Compound & Symmetry & System & Theory & Remark & Result \\
\hline
Sc$_{3}$Ir$_{7}$Si$_{4}$ & C2/m, No. 12 & - & r²SCAN & - & plasma frequency 2.58 eV; rms Fermi velocity 3.44 ×10⁵ m/s; resistivity times mean free path 28.3 ×10⁻¹⁶ Ω m²; lowest plasma frequency 1.63 eV; highest plasma frequency 3.21 eV; resistivity times mean free path along best axis 19.8 ×10⁻¹⁶ Ω m² \\
Zr$_{2}$Ti & Cmcm, No. 63 & - & r²SCAN & - & quadrupole coupling size (Ti) 6.15 MHz; highest NQR line (Ti) 1.32 MHz \\
UBa₂Cs₂Se₆ & C2/m & - & r2SCAN+rVV10 & - & mean Bader basin volume (Cs) 40.5 Å³; mean Bader basin volume (Ba) 28.8 Å³; mean Bader basin volume (U) 18.9 Å³; mean Bader basin volume (Se) 41.4 Å³ \\
Zr$_{6}$CuSe$_{2}$ & P$\bar{6}$2m, No. 189 & - & r²SCAN & - & formation energy -0.73 eV/atom \\
Tl$_{2}$UO$_{2}$S$_{2}$ & C2/m, No. 12 & - & r2SCAN+rVV10 & - & volume 23.0 Å³/atom \\
Zr$_{2}$Ir$_{2}$Zn & Immm, No. 71 & 193Ir Mössbauer spectrum & r²SCAN & - & isomer shift against Ir metal (Ir) 1.49 mm/s \\
NdYbSe$_{3}$ & Cmcm, No. 63 & - & r2SCAN+rVV10 & One compound that might be among its lowest competing phases, Nd4Yb11Se22 (structure by analogy, space group C2/m, with 37 atoms in its primitive cell), went uncalculated, so the energy above the hull may be too low & energy above hull 35 meV/atom \\
La2Pt2Si & Immm & - & r²SCAN & - & states at the Fermi level 0.45 per eV per atom \\
Y$_{3}$Pd$_{2}$Zn$_{9}$ & Immm, No. 71 & - & r²SCAN & metallic, and in good metals electrons carry most of the heat & bulk over shear modulus 2.38; longitudinal sound speed 4.52 km/s; transverse sound speed 2.34 km/s; mean sound speed 2.62 km/s; Debye temperature 301 K; minimum lattice thermal conductivity 0.76 W/(m K) \\
Ba3In2Ga4 & P3m1 & - & r²SCAN & - & formation energy -0.55 eV/atom \\
VWAs$_{4}$ & Cm, No. 8 & - & r²SCAN & - & net magnetic moment 0.12 μB/atom \\
Mg$_{3}$Pd$_{2}$Cu & Cmmm, No. 65 & - & r²SCAN & - & absorption of a small sphere in water (400 to 700 nm) 28 μm²/μm³; absorption of a small sphere in water (700 to 1350 nm) 1.4 μm²/μm³ \\
RbCrSnO$_{4}$ & Pm, No. 6 & - & r2SCAN+U shifted to the HSE06 gap & - & onset of direct absorption at 1 per μm 4.85 eV; computed onset above band gap 0.67 eV; onset of direct absorption at 10 per μm 5.13 eV; direct absorption at 589 nm 0.00 per μm; efficiency of an ideal solar cell 0.5 μm thick by direct absorption 0.0 % \\
SrAu$_{2}$In$_{4}$ & Cmmm, No. 65 & - & r²SCAN & - & permittivity at 633 nm (ε1) -22; permittivity at 633 nm (ε2) 24 \\
Np$_{2}$PON & P3m1, No. 156 & - & r²SCAN & - & bulk over shear modulus 1.68; longitudinal sound speed 4.85 km/s; transverse sound speed 2.79 km/s; mean sound speed 3.10 km/s; Debye temperature 360 K; minimum lattice thermal conductivity 0.88 W/(m K) \\
BaCu$_{2}$GaGe & P4/nmm, No. 129 & - & r²SCAN & - & colour CIELAB (L*) 79; colour CIELAB (a*) 1; colour CIELAB (b*) 22; colour CIELAB (C*) 22 \\
MgZr$_{6}$Rh$_{5}$ & Immm, No. 71 & - & r²SCAN & - & mean Bader basin volume (Mg) 5.8 Å³; mean Bader basin volume (Zr) 14.8 Å³; mean Bader basin volume (Rh) 25.0 Å³ \\
Hf$_{2}$Ni$_{2}$Cu$_{3}$ & C2/m, No. 12 & - & r²SCAN & - & mean Bader basin volume (Hf) 13.8 Å³; mean Bader basin volume (Ni) 14.4 Å³; mean Bader basin volume (Cu) 13.9 Å³ \\
YPd$_{2}$Bi & Pmmn, No. 59 & - & r²SCAN & - & field gradient Vzz (Y) 1.85 ×10²¹ V/m²; field gradient's asymmetry (Y) 0.22; field gradient Vzz (Pd) 3.88 ×10²¹ V/m²; field gradient's asymmetry (Pd) 0.00; quadrupole coupling size (Pd) 62.0 MHz; highest NQR line (Pd) 18.6 MHz \\
LaGaC & C2/m, No. 12 & - & r²SCAN & - & absorption of a small sphere in water (400 to 700 nm) 21 μm²/μm³; absorption of a small sphere in water (700 to 1350 nm) 5.8 μm²/μm³ \\
La2Cu7In3 & P2/m & - & r²SCAN & - & states at the Fermi level per eV per atom of its element (La 5d) 0.93; states at the Fermi level per eV per atom of its element (La 4f) 0.10; states at the Fermi level per eV per atom of its element (Cu 3d) 0.11; states at the Fermi level per eV per atom of its element (In 5s) 0.040; states at the Fermi level per eV per atom of its element (In 5p) 0.56 \\
Rb3Pb2NiF9 & P-3m1 & - & r2SCAN+U & - & distance to the next valence band of its spin 0.30 eV \\
Cr$_{4}$Al$_{3}$ & I4/mmm, No. 139 & - & r²SCAN & - & colour CIELAB (L*) 78; colour CIELAB (a*) 1; colour CIELAB (b*) 0.00; colour CIELAB (C*) 1 \\
SrPd$_{2}$Au$_{10}$ & Fmmm, No. 69 & - & r²SCAN & - & colour CIELAB (L*) 79; colour CIELAB (a*) 1; colour CIELAB (b*) 6; colour CIELAB (C*) 6 \\